First-principles data

compound, space group, system, theory, remark, result
GeSi₃C₃Sn, Amm2, "arsenic-on-carbon substitution (As(C)) (4-fold site), site fraction 1/12", GGA-PBEsol, -, "near-Fermi-level density of states (DOS, window half-width ≈ 0.4 eV) 0.148 states/eV per atom"
Ga₆P₃As₂Sb, Pm, "neutral missing gallium atom (v(Ga)) (site 1 of 6), 24 atoms per supercell, pure elements as reference", PBEsol+D3, doubtful: it includes the strain energy of another functional's geometry, E_form 3.66 eV
PdBr3, C2/m, "sheet, 3 layers", r²SCAN+D3(BJ)-ATM, "doubtful: the cells may differ in a second way, such as a distortion that only some of them made, so their differences needn't come from the stated change", cleaving energy 0.22 J/m²
Ti3GaC, C2/m, "(110) surface, 11.8 Å film", OFR2, doubtful: it includes the strain energy of another functional's geometry, surface formation energy 2.52 J/m²
Mg₆SnO₈, Fm3̄m, "gold-on-magnesium substitution (Au(Mg)), site fraction 1/24", mBEEF, -, M_tot per cell 0.999 Bohr magnetons; maximum local spin moment 0.510 Bohr magnetons
tetragonal scheelite bismuth vanadate, -, "hafnium-on-vanadium substitution (Hf(V)), site fraction 1/4", GGA-PBEsol, -, ΔE_sub -0.56 eV
YIr₂P₂, -, "(100)-cut slab, thickness: approx. 8 Å, indexing: ordered cell, substitution: Co for outermost Ir", GGA-PBEsol, -, "near-Fermi-level density of states (DOS, window half-width ≈ 0.2 eV) 0.620 states/eV per atom"
CsAg3F6, P1, "Cd substituting for Ag (site 1 of 3), 1 in 9", GGA-PBEsol, -, ΔE_sub -2.72 eV